amorphous form of InGaZnO₄, In atom (neighbours O at 2.03, 2.10, 2.13, 2.24 and 2.25 Å; nearest metal Ga at 3.04 Å; 2.37 Å from the defect) at an O vacancy (charge +1; the missing O was bonded to 3 In and 1 Zn; nearest metals Zn at 1.8 Å, In at 2.2 Å, In at 2.4 Å, In at 2.5 Å and Zn at 3.0 Å) / r²SCAN (remark: not checked against measurements; a learned potential made the glass; this method's Ga and In couplings were 30 to 70% too small in two measured radicals; the isotropic part lacks core polarization; this form is never the stable one in HSE06) / isotropic ¹¹⁵In hyperfine coupling: 120 MHz / principal ¹¹⁵In hyperfine value (smallest in size): 113 MHz / principal ¹¹⁵In hyperfine value (middle in size): 114 MHz / principal ¹¹⁵In hyperfine value (largest in size): 131 MHz